Computed values

1. diamond-cubic germanium (Fd-3m), Nb(Ge), at the measured lattice, charge -1, spin 1, about Td symmetry, nucleus: Ge with 3 Ge at 2.44 Å and 1 Nb at 2.53 Å, 2.53 Å from the atom with the most spin, mean of 4 alike: HSE (remark: the isotropic part lacks core polarization) ⁷³Ge Fermi contact hyperfine interaction 17.4 MHz, ⁷³Ge axial hyperfine parameter b (defined by A∥ = a + 2b) 0.44 MHz
2. hexagonal gallium mononitride, Ge(Ga)-F(i), charge +1, spin 1/2, about C1 symmetry, nucleus: Ge with 4 N at 1.89 to 1.91 Å, part of the defect, 4.11 Å from the atom with the most spin: HSE (remark: this charge is never the stable one; the isotropic part lacks core polarization) ⁷³Ge Fermi contact hyperfine interaction 0.18 MHz, ⁷³Ge axial hyperfine parameter b (defined by A∥ = a + 2b) -0.06 MHz
3. zinc-blende Si0.5Ge0.5, P(Ge)-P(Si), an ordered alloy, charge +1, spin 1/2, about C3v symmetry, nucleus: Ge with 1 P at 2.38 Å and 3 Si at 2.39 to 2.41 Å, 2.38 Å from the atom with the most spin, mean of 3 alike: DD-PBE0 on HSE06 geometries (remark: the isotropic part lacks core polarization) ⁷³Ge Fermi contact hyperfine interaction 0.52 MHz, ⁷³Ge axial hyperfine parameter b (defined by A∥ = a + 2b) -0.86 MHz
4. rutile GeO2 (P42/mnm), Ir on Ge's site, charge +1, spin 1, about D2h symmetry, nucleus: Ge with 6 O at 1.85 to 1.92 Å, 2.94 Å from the atom with the most spin, mean of 2 alike: r²SCAN on HSE06 geometries (remark: the isotropic part lacks core polarization) ⁷³Ge Fermi contact hyperfine interaction 4.14 MHz, ⁷³Ge axial hyperfine parameter b (defined by A∥ = a + 2b) 0.06 MHz
5. alpha-aluminum(III) oxide (R-3c), Ge(Al)-N(O), charge -1, spin 1/2, about C1 symmetry, nucleus: Ge with 1 N at 1.79 Å and 4 O at 1.98 to 2.21 Å, part of the defect and with the most spin: PBEsol on HSE06 geometries (remark: this charge is never the stable one; the isotropic part lacks core polarization) ⁷³Ge Fermi contact hyperfine interaction -1182 MHz, ⁷³Ge axial hyperfine parameter b (defined by A∥ = a + 2b) -10.1 MHz